Calculated properties

According to GGA-PBEsol, the band of the Ge-H stretch of GeH bonded to two Ge (one mode per cell) at the reacting site after the step GeH3* → GeH* + H2(g) (at two bonded surface atoms (Ge-GeH3 and Ge-H)) on otherwise H-covered Si(110) (1.3 nm² cell) (remark: the product may have lower forms) has a mean length of the bonds involved in the stretch of 1.598 Å.